Formula & System & Functional & Remark & Thermodynamic transition level ε(+1/0) relative to the 4H-SiC valence band maximum [eV] & +1/0 transition level below the CBM of 4H-SiC [eV] & Thermodynamic charge-state transition energy (+1/0) measured from the valence band top of amorphous SiO$_{2}$ [eV] & E$_{CBM}$(a-SiO$_{2}$) − ε(+1/0) [eV] & Thermodynamic transition level ε(0/-1) relative to the 4H-SiC valence band maximum [eV] & 0/-1 transition level below the CBM of 4H-SiC [eV] \\
\hline
interstitial H near the SiO$_{2}$ interfaces with the +c and −c polar faces of 4H-SiC (interface model 3) & 5.0 Å into the amorphous SiO2 from interface 1, the Si face, (0001), of 4H-SiC against SiO2, bonded to 1 O at charge +1, bonded to 1 Si at charge -1 & HSE06 & one site in one model; a metastable level; this method missed its lab check & 2.64 & 0.49 & 5.31 & 2.16 & 1.48 & 1.65 \\